Simulation summary

fluorinated monoclinic ZrO2(-111), with 18.0 F per nm², ligand transfer F* + AlCl(CH3)2 → Cl* + AlF(CH3)2, which hands Cl to a top Zr atom (originally bonded to 5 F and 3 O; already with 1 Cl in place of as many F), 1.33 nm² cell / HSE06-D3(BJ)//r2SCAN+rVV10 (remark: r2SCAN+rVV10 missed its lab check on barriers; a lower path may exist; a more strongly bound state lies off this path; the ligand ends on another atom; the starting surface has a lower form; the surface is metastable, as it has a lower form) / overall activation barrier including product desorption (maximum energy increase from any state to a subsequent one): 1.61 eV
a single Ni adatom on Mo(110) under 3% of biaxial tension / r2SCAN+rVV10 / nearest-neighbor Mo distance at the saddle point of the minimum-barrier hop: 2.32 Å / vertical distance above the clean surface's outermost atom at the saddle of the minimum-barrier hop: 1.75 Å / Bader charge at the saddle point of the lowest-barrier hop: -0.39 e / absolute Hirshfeld spin moment of the adatom at the saddle point of the easiest hop: 0.00 μ_B
alpha-Al2O3 (space group R-3c), Ge on Al's site next to Hf on Al's site, charge -1, spin 1/2, about C3 symmetry, nucleus: Al with 6 O at 1.85 to 1.98 Å, 4.73 Å from the atom with the most spin, mean of 3 alike / PBEsol on HSE06 geometries (remark: the isotropic part lacks core polarization) / ²⁷Al isotropic hyperfine coupling constant: 7.64 MHz / axial part b of the aluminum-27 hyperfine interaction (A∥ = A_iso + 2b): 0.36 MHz
Pt_2 on hydroxylated m-HfO₂(1̄11) (2.3 terminal and 2.3 bridging OH groups per nm²), most stable three-dimensional or standing geometry / r2SCAN+rVV10 / min. d(Pt–Pt), intracluster: 2.31 Å / nearest-neighbour distance to surface O: 1.99 Å / Q_Bader of the cluster: -0.11 e / m_s of the cluster (Hirshfeld, net): 1.9 μ_B / E_adh (vs. isolated cluster at its as-adsorbed geometry, positive if bound): 2.69 eV
amorphous Ga2O3, O atom (bonded to 3 Ga at 1.84 to 2.03 Å), defect-free, quenched sample 7 / r2SCAN with semicore states (remark: such values missed their lab check; a learned potential made the glass) / ¹⁷O QCC (C_Q): 5.38 MHz
Ge(111), with one H on each top Ge atom, etch step (*Ge)GeH2(OH) + HF(g) → *GeH + GeH2F(OH)(g) (HF breaking the last Ge-Ge back bond), 1.25 nm² cell / r2SCAN+rVV10 (remark: this method missed its lab check on barriers) / barrier height ΔE‡ above the adsorbed pre-reaction complex: 1.94 eV / transition-state energy relative to the separated reactants: 1.39 eV / transition-state energy relative to the adsorbed products: 1.73 eV
the gas-phase insertion SiH(N(CH3)2)3 + SiF2 → CH3N(CH3)Si(N(CH3)2)(SiHF2)N(CH3)CH3 / r2SCAN-D4//ωB97X-D3(BJ) (remark: the same calculation in ωB97M-V missed its lab check on activation energies) / ΔH‡(298 K) relative to separated reactants on the singlet surface: 43.3 kJ mol⁻¹
adsorbate-free Al(111), C atom (in C2H5; bonded to 3 H and C; one of 2 alike) of the adsorbed product of the step ZnEt* → Zn* + Et* (earlier: ZnEt2 dissociates at its bond to Et), surface coverage 0.91 nm⁻² / r2SCAN+rVV10 (remark: the product may have lower forms) / shortest C–H bond length: 1.09 Å / max. C-H bond distance: 1.10 Å / C-C bond distance: 1.53 Å / height relative to the topmost heavy atom of the surface before adsorption: 3.3 Å
gaseous Y(iPr-fmd)3, name: tris(N,N'-diisopropylformamidinato)yttrium / r2SCAN-D4//ωB97X-D3(BJ) (remark: not checked against measurements) / vertical IE: 6.54 eV / adiabatic IP: 6.57 eV
amorphous indium-zinc oxide (2:1 In:Zn), H atom (neighbours Zn at 1.74 Å (which has 4 O), In at 2.15 Å (4 O), In at 2.21 Å (4 O); nearest O at 2.53 and 2.56 Å) at an O vacancy holding one H (charge +1; as H on metal; the missing O was bonded to 4 In and 1 Zn; nearest metals Zn at 2.1 Å, In at 2.3 Å, In at 2.3 Å, In at 2.5 Å and In at 2.7 Å) / HSE06 on r2SCAN geometries (remark: such values missed their lab check, which had only other elements; a learned potential made the glass) / ²H C_Q: 0.023 MHz / electric field gradient asymmetry parameter: 0.61
C (space group Fd-3m), O on C's site next to a vacancy of C, in its lowest form at each charge / r²SCAN / minimum principal component of the elastic dipole tensor, charge state +1, Fermi level at the valence band maximum (positive for expansion): -5.2 eV / intermediate principal value of the elastic dipole tensor (positive = expansive) for charge state +1, Fermi level at the VBM: 4.1 eV / largest elastic dipole eigenvalue at charge +1, Fermi energy at the valence-band maximum (positive if the lattice expands): 9.0 eV
Si0.5Ge0.5(100)-(2×1), with one H on each dimer atom, surface Si atom (bonded to H, Si and Ge, and to O of the adsorbate; level with the adsorbate-free surface's top heavy atom) beside reacted tBuOH (split into C4H9O (on Si) and H (on Ge)), coverage 0.82 per nm² / HSE06 ΔSCF on r2SCAN+rVV10 geometries (remark: one random arrangement of the alloy; other products may be lower) / Si 2p3/2 binding energy (referenced to the vacuum level of the adsorbate-free surface, calibrated to one measured line): 104.91 eV / silicon 2p3/2 core-electron binding energy shift (ΔCEBE) from the same level in the substrate: 0.90 eV
ZnSe (F-43m) with As on 6.25% of the Se sites (1.4×10²¹ cm⁻³), periodic array of neutral dopants, at the undoped r2SCAN lattice, no spin-orbit coupling / TASK on r2SCAN geometries (remark: not checked against measurements) / energy of the VBM above the Fermi level for the undoped host at the same hole concentration, assuming rigid bands: 0.228 eV / DOS(E_F) of the pristine host under equivalent rigid-band hole doping: 9.3e+21 per eV per cm³
thermal ALD of Ni2Al3 on Al-terminated Ni2Al3(10-11) from NiCp(NO), then AlCl3, then H2, doses: 10 Pa for 2 s then 100 Pa for 10 s then 100 Pa for 10 s, with 5 s purges / a mean-field microkinetic model on optB88-vdW//rev-vdW-DF2 (worse than guessing on published processes) (remark: this model missed its lab check; growth from the precursor alone may be false; the model has no sink for the precursor's carbon, so any that stays limits growth; saturation is unsure, as dense layers rebuild the surface; no growth of Ni2Al3, with solid C favoured; that may be false, as this functional puts deposition too far uphill; not yet steady) / net per-cycle Al growth at 400 °C: -0.057 atoms/nm² / net per-cycle Ni growth at 400 °C: -0.015 atoms/nm²
alpha-quartz GeO₂ (space group P3₁21), point defect Hᵢ, net magnetization 0 μB (q = +1), 1 μB (q = 0) / HISS (remark: one charge is never the lowest (negative U); this method missed its lab check) / (+/0) thermodynamic transition level above the valence band edge: 6.07 eV / donor ionization energy (+/0): 0.84 eV
Ge–O bond cleavage in Ge(OH)₃-OGe(OH)₃ (a cluster model of GeO₂) by HF in aqueous solution, 2 additional explicit H₂O, etchant at 1 mol L⁻¹, associative reaction path / LC-ωPBE-D3(BJ)/SMD//B3LYP-D4 (remark: this method missed its lab check) / effective activation Gibbs energy at 25 °C (maximum rise above the lowest preceding minimum, reactants included): 46.5 kJ mol⁻¹ / log10 of the Eyring rate constant per bond (s⁻¹) at 25 °C and 1 M etchant: 4.6
amorphous In-Ga-Zn-O (In:Ga:Zn = 3:1:1), O atom (bonded to 2 In and 2 Ga; 3.98 Å from the defect) at interstitial H (charge -1; as H on metal; nearest metals In at 1.9 Å, In at 2.0 Å, Zn at 2.7 Å, Ga at 2.9 Å and In at 3.4 Å) / HSE06 on r2SCAN geometries (remark: such values missed their lab check; a learned potential made the glass; usually not the lowest form at this charge) / ¹⁷O QCC (C_Q): 2.39 MHz
amorphous indium-gallium oxide (3:1 In:Ga), O atom (bonded to 4 In; 3.91 Å from the defect) at an O vacancy holding one H (charge +1; as H on metal; the missing O was bonded to 3 In and 1 Ga; nearest metals In at 2.1 Å, Ga at 2.2 Å, In at 2.2 Å, In at 2.5 Å and In at 3.4 Å) / r²SCAN (remark: such values missed their lab check; a learned potential made the glass) / ¹⁷O QCC (C_Q): -1.35 MHz / electric field gradient asymmetry parameter: 0.39
H_i defect in amorphous In-Sb oxide, cation ratio In:Sb = 5:1, q = +1, hydroxyl, r(O–Sb) = 2.08 Å, r(O–In) = 2.33 Å, r(H···O) = 1.9 Å for the next-nearest O / r²SCAN (remark: a learned potential made the glass; this method's wavenumbers just missed their lab check) / harmonic ν(O-H): 3299 1/cm / R_O-H: 0.989 Å / Q_B(H): 0.61 e
gaseous GeMe3, name: trimethylgermanium / binary-encounter-Bethe (BEB) theory on G0W0 levels//ωB97X-D3(BJ) (remark: not checked against measurements) / electron-impact total ionization cross section (TICS) at 8 eV: 0.0851 Å² / electron-impact total ionization cross section (TICS) at 10 eV: 0.452 Å² / electron-impact total ionization cross section (TICS) at 12 eV: 1.12 Å² / electron-impact total ionization cross section (TICS) at 15 eV: 2.56 Å² / electron-impact total ionization cross section (TICS) at 20 eV: 5.95 Å² / electron-impact total ionization cross section (TICS) at 30 eV: 10.4 Å²
3C-SiC (space group F-43m), W on Si's site, 3C polytype, charge 0, spin 1, about Td symmetry, nucleus: C with 4 Si at 1.89 Å, 3.61 Å from the atom with the most spin, mean of 12 alike / HSE / ¹³C Fermi contact term a: -0.28 MHz / anisotropic ¹³C HFC A_aniso (A∥ = A_iso + 2A_aniso): 0.36 MHz / net spin within the atom's Voronoi cell: 0.001 electrons
adsorbate-free Ru(0001), band of the in-plane vibration of H bonded to three Ru (the lower in wavenumber of 2 such; 3 modes per cell) at the reacting site before the step SiH2* → SiH* + H* (earlier: SiH4 dissociates at its bond to H, then the fragment gives H to the face), A_cell = 1.0 nm² / rev-vdW-DF2 (remark: not checked against measurements; one H had left the Si atom beforehand, which the equation doesn't show) / infrared band strength per cell for out-of-plane polarisation: 0.0 km/mol
Hf(HCl)(NH₂)Cl* on Hf/N-terminated HfN(100) / rev-vdW-DF2 (remark: some starts fell apart, so it may be short-lived) / hafnium–nitrogen bond length in the adsorbate: 2.17 Å / nitrogen–hydrogen bond length in the adsorbate: 1.03 Å
excess Ni atom dissolved in porous OSG (SiCOH) at two methyl groups per three Si, q = +1, E_F = E_g/2 above the VBM, average of the lowest-energy sites of all cells / r²SCAN (remark: not checked against measurements; the glass is a bond-switching model) / solution energy with respect to elemental bulk Ni: 2.72 eV / formation energy with μ_Ni set to the energy of an isolated Ni atom: -1.88 eV
amorphous La2O3, reaction La-O + H2 → La-H + H-O of one molecule with one La-O bond, at one 2.39 Å bond picked for a low transition state and for a low product, with the attacked La bonded to 6 O, and the leaving O to 3 La at angles of 105° and 106° to the bond / r2SCAN+rVV10 (remark: not checked against measurements; a learned potential made the glass; the search is unsure in glasses with a metal) / ΔE(free molecule + empty glass → pre-reaction complex): 0.09 eV
amorphous In-Ga-Zn-O (In:Ga:Zn = 1:4:1), metal atom (of those within 4 Å) whose 1s level changes most at interstitial H (charge +1) / HSE06 on r2SCAN geometries (remark: such values missed their lab check; a learned potential made the glass; some sites include a lasting rearrangement of the glass) / upper end of the range of unsigned ⁷¹Ga quadrupole couplings C_Q at 24 such gallium sites: 39.6 MHz / standard deviation (1σ) of the magnitude of the ⁷¹Ga quadrupolar coupling constant C_Q over 24 sites where that atom is Ga: 6.3 MHz / mean abs. C_Q(⁷¹Ga), 15 GaO_4 sites: 19.4 MHz / mean abs. C_Q(⁷¹Ga), 9 GaO_5 sites: 21.0 MHz
a-Al₂O₃ on a-InGaZnO₄, O vacancy with added N (charge +5; 3.5 Å into the amorphous InGaZnO4 from the interface; nearest its centre are N at 0.0 Å, O at 1.2 Å and O at 1.2 Å) in a stack / PBEsol on HSE06 geometries (remark: atoms' shifts narrowly missed their lab check; one small model of the interface; includes a wider rearrangement of the stack; an unsure alignment; atoms move off their sites; the defect has rebonded away from its first site) / initial-state In 3d core-level shift (CLS) in binding energy due to the defect for a single atom at 3.1 Å from its centre (lower in value of 2 inequivalent sites there): 1.26 eV / defect-induced In 3d core-level binding energy shift (initial-state approximation, single atom at 3.1 Å from the defect centre, higher-valued of 2 groups there): 1.32 eV / initial-state O 1s core-level shift (CLS) in binding energy due to the defect for a single atom at 3.3 Å from its centre (lower in value of 2 inequivalent sites there): 0.27 eV / defect-induced O 1s core-level binding energy shift (initial-state approximation, single atom at 3.3 Å from the defect centre, higher-valued of 2 groups there): 0.61 eV / defect-induced initial-state Zn 2p core-level shift for one atom 3.4 Å from the defect center: 0.46 eV / defect-induced initial-state O 1s core-level shift for one atom 3.5 Å from the defect center: 0.69 eV
alpha-quartz SiO₂ (space group P3₂21), S_O-Hᵢ complex, charge 0, spin 1/2, about C1 symmetry, nucleus: Si with 3 O at 1.60 to 1.61 Å and 1 S at 2.09 Å, 2.64 Å from the atom with the most spin / PBEsol on HSE06 geometries (remark: this charge is never the stable one; the isotropic part lacks core polarization) / Si-29 contact hyperfine constant: -11.0 MHz / silicon-29 dipolar hyperfine coupling constant (A∥ − A_iso)/2: -1.46 MHz
interstitial H near the interface of HfO2 on GaN(0001), 2.4 Å into the GaN from interface 2, the N face, (000-1), of GaN against HfO2, bonded to 1 N at charge +1, bonded to 3 Ga at charge -1 / TASK (remark: one site in one model; one charge is only metastable; its depth differs with its charge; the same calculation in HSE06 missed its lab check) / defect transition level (+1/0) above E_V of GaN: 5.15 eV
sinoite (Si₂N₂O), point defect Co_Si, charge state -2, total spin 3/2, approximate point group C1 / r2SCAN on HSE06 geometries / total spin population on the Co atoms: 2.58 electrons / total spin population on the N atoms: 0.25 electrons / total spin population on the O atoms: 0.11 electrons / total spin population on the Si atoms: 0.06 electrons
gaseous RhCp(OH2), name: aqua(cyclopentadienyl)rhodium / binary-encounter-Bethe (BEB) theory on G0W0 levels//ωB97X-D3(BJ) (remark: not checked against measurements) / electron-impact total ionization cross section (TICS) at 8 eV: 0.803 Å² / electron-impact total ionization cross section (TICS) at 10 eV: 2.53 Å² / electron-impact total ionization cross section (TICS) at 12 eV: 4.36 Å² / electron-impact total ionization cross section (TICS) at 15 eV: 7.41 Å² / electron-impact total ionization cross section (TICS) at 20 eV: 12.2 Å² / electron-impact total ionization cross section (TICS) at 30 eV: 18.8 Å²
Ru2Al3 (space group I4/mmm), Mo migration by the vacancy mechanism, on Ru's site, paired with a vacancy of Ru / r²SCAN (remark: not checked against measurements) / vacancy–solute binding energy, positive for attraction: 0.25 eV